First-principles data

Calculations on a molecule of H2 occupying an interstice of an amorphous InGaZnO4 network quenched at 3 kelvin per picosecond (mean over sites next to voids) with DD-PBE0 + transition-state theory with r2SCAN prefactors (remark: a learned potential made the glass; not checked against measurements) yield a lg of the lowest-barrier H2 → metal–H + hydroxyl rate in s⁻¹, 0 charge state, 100 °C of 4.7, a lg of the lowest-barrier H2 → metal–H + hydroxyl rate in s⁻¹, 0 charge state, 250 °C of 6.8 and a lg of the lowest-barrier H2 → metal–H + hydroxyl rate in s⁻¹, 0 charge state, 400 °C of 8.0.